| compound | space group | case | theory | remark | surface formation energy [J/m²] |
|---|---|---|---|---|---|
| IrLaSb(10-10) surface | P-62m | t_film = 19.4 Å | MACE-MPA-0 (machine-learned potential) | - | 0.90 |
| Ga2MnO4(1 1 0) surface | C2/m | t_film = 8.6 Å | LDA | not the ground state; doubtful: it includes the strain energy of another functional's geometry | 1.12 |